DFT (LDA) predicts that tetragonal CsBaClBr2 in P4/mmm, tetragonal has a formation energy of -2.4 eV per atom. Experimentally, Fe3C (Pnma) has a formation enthalpy of 5 kcal/mol (298 K). WC predicts that θ-iron carbide (remark: doubtful: it includes the strain energy of another functional's geometry) has a formation energy of 0.0 eV per atom. DFT (LDA) gives CdHgSeTe in P3m1 (remark: doubtful: it includes the strain energy of another functional's geometry) a formation energy of -0.3 eV per atom. LAK predicts that Ta2MoN3 in P-6 (remark: doubtful: it includes the strain energy of another functional's geometry) has a formation energy of -0.9 eV per atom. DFT (LDA) predicts that monoclinic Mn2Ni4ZnGe in C2/m, monoclinic (remark: doubtful: it includes the strain energy of another functional's geometry) has a formation energy of -0.2 eV per atom. DFT-PBE gives orthorhombic Hf3VO8 in Pmmm, orthorhombic (remark: doubtful: it includes the strain energy of another functional's geometry) a formation energy of -3.2 eV per atom. WC gives trigonal LuCuS2 in P3m1, trigonal a formation energy of -1.5 eV per atom. SCAN predicts that Hf4SSe6Te in Pm (remark: doubtful: it includes the strain energy of another functional's geometry) has a formation energy of -1.4 eV per atom. DFT-PBEsol gives monoclinic PdNi3Ge2Si2 in Pm, monoclinic a formation energy of -0.5 eV per atom. PBE+D3(BJ) predicts that beta-cadmium diphosphide in P43212, tetragonal (remark: doubtful: it includes the strain energy of another functional's geometry) has a formation energy of -0.1 eV per atom. DFT-PBEsol predicts that trigonal BiInGa2O6 in P-3m1, trigonal has a formation energy of -1.7 eV per atom. DFT (LDA) gives monoclinic PdPtSe2 in C2/m, monoclinic a formation energy of -0.2 eV per atom. DFT-PBEsol gives RuGe in P63/mmc (started as NiAs type) a formation energy of -0.1 eV per atom. DFT-PBE gives trigonal V2HfCN2 in P3m1, trigonal a formation energy of -1.0 eV per atom. DFT-PBE gives monoclinic VCo4Ni3Al18 in Cm, monoclinic a formation energy of -0.4 eV per atom. DFT-PBE predicts that trigonal VNbCN in P3m1, trigonal has a formation energy of -0.7 eV per atom.